Calculated properties

- ordered Ga<sub>0.25</sub>Al<sub>0.75</sub>As (space group #8): GGA-PBE (remark: doubtful: it includes the strain energy of another functional's geometry) heat of formation -0.43 eV per atom
- ZrTi3Re8 (space group P3m1): AM05 (remark: doubtful: it includes the strain energy of another functional's geometry) heat of formation -0.21 eV per atom
- ordered Ge<sub>0.5</sub>Si<sub>0.5</sub>O<sub>2</sub> (space group #12): GGA-PBEsol heat of formation -2.16 eV per atom
- ordered PbSe<sub>0.25</sub>S<sub>0.75</sub> (space group #221): r²SCAN (remark: doubtful: it includes the strain energy of another functional's geometry) heat of formation -0.68 eV per atom
- ordered NiPt<sub>2</sub>Ge<sub>0.5</sub>Si<sub>2.5</sub> (space group #6): LDA (remark: doubtful: it includes the strain energy of another functional's geometry) heat of formation -0.53 eV per atom
- Sn3Ge5 (space group R3): optB86b-vdW (remark: doubtful: it includes the strain energy of another functional's geometry) heat of formation 0.14 eV per atom
- MoGeSi (space group I4mm): optB88-vdW (remark: doubtful: it includes the strain energy of another functional's geometry) heat of formation -0.09 eV per atom
- Mg<sub>3</sub>O<sub>2</sub>Se (space group #164): GGA-PBE heat of formation -1.92 eV per atom